ScCr₂Ge₂ (I4/mmm), -0.5% biaxial strain parallel to (001) by r²SCAN -> ε⊥ (normal to the (001) plane) 0.325 %
WGe₂ (I4/mmm), +2.4% biaxial strain parallel to (001) by r²SCAN -> ε⊥ (normal to the (001) plane) -0.965 %
MoPd₄ (I4/m), +3% biaxial strain parallel to (001) by r²SCAN -> ε⊥ (normal to the (001) plane) -3.770 %
RuNi₂Pt₂Pd (P4/mmm), +2% biaxial strain parallel to (001) by GGA-PBEsol -> ε⊥ (normal to the (001) plane) -2.622 %
ZrMn₂Zn₃ (P4/mmm), -1% biaxial strain parallel to (001) by r²SCAN -> ε⊥ (normal to the (001) plane) 1.373 %
CoNi₂Ga (P4/mmm), -3% biaxial strain parallel to (001) by r²SCAN -> ε⊥ (normal to the (001) plane) 3.637 %
NpSi₃ (P4/mmm), +1.6% biaxial strain parallel to (001) by GGA-PBEsol -> ε⊥ (normal to the (001) plane) -0.729 %
Sr₂CuPd₃P₄ (P4̄m2), +1.5% biaxial strain parallel to (001) by r²SCAN -> ε⊥ (normal to the (001) plane) -1.495 %
TiNi₂Pt (P4/mmm), -3% biaxial strain parallel to (001) by r²SCAN -> ε⊥ (normal to the (001) plane) 2.951 %
Y2Ni3MnGe4 (P-4m2), -2.4% biaxial strain in the (001) plane by r²SCAN -> ε⊥ (normal to the (001) plane) 2.856 %
FePt₃ (I4/mmm), +0.75% biaxial strain parallel to (001) by GGA-PBEsol -> ε⊥ (normal to the (001) plane) -0.916 %
YHf₂Al₄ (I4/mmm), -0.8% biaxial strain parallel to (001) by r²SCAN -> ε⊥ (normal to the (001) plane) 0.597 %
TaRuCo₂ (I4/mmm), -0.8% biaxial strain parallel to (001) by r²SCAN -> ε⊥ (normal to the (001) plane) 0.735 %
Nb₂MoWSe₈ (Pm), -2% biaxial strain parallel to (001) by r²SCAN+D3(BJ) -> ε⊥ (normal to the (001) plane) 0.970 %
K3Na2AuO2Te (P-4m2), -1% biaxial strain in the (001) plane by HSE -> ε⊥ (normal to the (001) plane) 0.517 %
HfTiGe₂O₈ (I4̄), +0.8% biaxial strain parallel to (001) by r²SCAN -> ε⊥ (normal to the (001) plane) -0.711 %
Cu6Fe2SnS8 (P-4m2), +3% biaxial strain in the (001) plane by r²SCAN (remark: not the ground state) -> ε⊥ (normal to the (001) plane) -3.396 %
Mn₂CoAl₃ (P4/mmm), -3% biaxial strain parallel to (001) by GGA-PBEsol -> ε⊥ (normal to the (001) plane) 4.251 %
Pt₂Pd₈MgInGe₂ (I4/mmm), +1.2% biaxial strain parallel to (001) by r²SCAN -> ε⊥ (normal to the (001) plane) -1.571 %
Li₁₀Zn₄O₉ (P4₂/nmc), +1.5% biaxial strain parallel to (001) by HSE -> ε⊥ (normal to the (001) plane) -1.120 %
Ta₂Co₂Al (P4/mbm), -1.5% biaxial strain parallel to (001) by r²SCAN -> ε⊥ (normal to the (001) plane) 1.716 %
HgI (I4/mmm), -1% biaxial strain parallel to (001) by HSE06+D3 -> ε⊥ (normal to the (001) plane) 0.154 %
AgCo₄ (I4/m), +3% biaxial strain parallel to (001) by GGA-PBEsol -> ε⊥ (normal to the (001) plane) -4.245 %
Sb₄Ta₂O₁₁ (P1̄), -1.5% biaxial strain parallel to (001) by r²SCAN -> ε⊥ (normal to the (001) plane) 0.792 %